{"compound": "Ge3Si(110)", "space_group": "P21/m, no. 11", "system": "H-passivated thin film, t = 10.1 Å", "method": "DFT-r2SCAN", "calculated smallest direct gap [eV]": 1.650}
{"compound": "Al5CuTi4", "space_group": "P3m1, no. 156", "system": "neutral Al-site vacancy (site 5 of 5), 40 atoms per supercell", "method": "DFT-PBEsol", "D(E) averaged from about 0.4 eV below to about 0.4 eV above E_F [states/eV per atom]": 0.793}